Simulation summary

Within harmonic transition-state theory on r2SCAN+rVV10//rev-vdW-DF2, the surface reaction CH2C(O)CHC(CH)O(ads) + O(ads) → CH2C(O)CHC(C)O(ads) + OH(ads) on Rh(100) (remark: the same calculation in rev-vdW-DF2 missed its lab check on barriers) is found to have a log10 of the forward rate constant in s⁻¹ at 200 °C, per site at unit coverages of 1.3, a log10 of the forward rate constant in s⁻¹ at 300 °C, per site at unit coverages of 3.3, a log10 of the forward rate constant in s⁻¹ at 400 °C, per site at unit coverages of 4.7 and a log10 of the reverse rate constant in s⁻¹ at 300 °C, per site at unit coverages of 2.6. A Zn atom (bonded to 4 O; 3.73 Å from the defect) at an O vacancy (charge 0; the missing O was bonded to 1 In and 2 Zn; nearest metals Zn at 1.2 Å, In at 1.8 Å, Zn at 2.5 Å, Zn at 3.3 Å and Zn at 3.3 Å) in a-In–Ga–Zn–O with cation ratio In:Ga:Zn = 2:1:3 was studied in r2SCAN (remark: such values missed their lab check; a learned potential made the glass), where its ⁶⁷Zn NMR quadrupolar coupling parameter C_Q equals -22.2 MHz and its asymmetry parameter of the nuclear quadrupole interaction equals 0.37. A Ga atom (bonded to 4 O; 3.65 Å from the defect) at an O vacancy with one H 2.3 Å away (charge -1; as H on metal; the missing O was bonded to 3 In and 1 Ga; the metals nearest to the vacant site are In at 1.9 Å, In at 1.9 Å, Ga at 2.1 Å, In at 2.6 Å and Ga at 3.6 Å) in amorphous InGaZnO4 was studied in r2SCAN (remark: not checked against measurements; a learned potential made the glass; it may ionize in a larger cell; metals trap two of the electrons, and in HSE06 such forms are almost never as stable as charge +1; without the cell's charged background, about 0.2 eV higher per unit of positive charge; with the core hole its sign may differ), where its initial-state Ga 1s core-level shift (CLS) from the mean Ga binding energy in the defect-free film equals 0.10 eV and its change in the atom's initial-state Ga 1s binding energy on introducing the defect equals 0.20 eV. Within PBEsol on r2SCAN geometries, Fe diffusion by exchange with a vacancy in VN [No. 187] (replacing nitrogen, with a nitrogen-site vacancy as its partner) (remark: not checked against measurements) is found to have a solute–vacancy binding enthalpy at 0 K (positive when the pair is bound) of 1.53 eV.